Computed values

Within transition-state theory on optB88-vdW//r²SCAN+rVV10 (no better than guessing on published processes), the initial uptake of tricarbonyl(cycloheptatriene)molybdenum after the inhibitor bis(dimethylamino)dimethylsilane (100 Pa; a full layer wherever it stays) on clean Mo(110) surface versus an a-SiO₂ surface with 4.1 OH groups per nm² (p_precursor = 10 Pa) (remark: r2SCAN+rVV10 missed its lab check on sticking probabilities; first steps on ideal surfaces, not a film's selectivity; one patch of a glass that a learned potential made; the slab has a lower form; this approach missed its lab check on selectivity; uptake on Mo(110) is rough; uptake on SiO2 is rough) is found to have a log10 uptake rate on Mo(110) minus log10 uptake rate on SiO₂ at 150 °C of 3.0, a log10 uptake rate on Mo(110) minus log10 uptake rate on SiO₂ at 250 °C of 2.0 and a log10 uptake rate on Mo(110) minus log10 uptake rate on SiO₂ at 350 °C of 1.4.